{"compound": "Pd5Ag7", "space_group": "C2/m", "system": "(100) surface, 6.4 Å film", "method": "PBEsol", "surface energy γ [J/m^2]": 1.4}
{"compound": "Ag4SiSe4", "space_group": "Cm", "method": "HSE06", "effective mass of electrons [m_e]": 0.23}
{"compound": "Ga3Ti7Hf3Sb3", "space_group": "P-62m", "system": "neutral Sb(i) defect, 32-atom supercell, referenced to the pure elements", "method": "r2SCAN+SOC", "remark": "doubtful: it includes the strain energy of another functional's geometry", "formation energy E_f [eV]": 0.1}
{"compound": "Ga3ZnIr4Ca2", "space_group": "P-4m2", "method": "HSE06", "E_form [eV atom⁻¹]": -0.6}
{"compound": "Ag3HfF7", "space_group": "Cm", "system": "Cl substituting for F (site 2 of 5), 3.57% Cl", "method": "DD-r2SCANH", "computed widest band gap in the vicinity of the Fermi level [eV]": 4.982, "computed HOMO-LUMO energy gap ΔE_HL [eV]": 4.982}
{"compound": "AlPdPt6", "space_group": "P4/mmm", "system": "Ni(Pd) defect, substituted fraction x = 1/4", "method": "HSE03", "density of states within about 0.4 eV of the Fermi energy [states/eV per atom]": 0.732}
{"compound": "Ta2CN", "space_group": "Cmc21", "system": "B(N) defect, substituted fraction x = 1/8", "method": "HSE06", "density of states within about 0.4 eV of the Fermi energy [states/eV per atom]": 0.477}
{"compound": "Al2InP3", "space_group": "Cc", "method": "PBEsol", "E_form [eV atom⁻¹]": -0.4}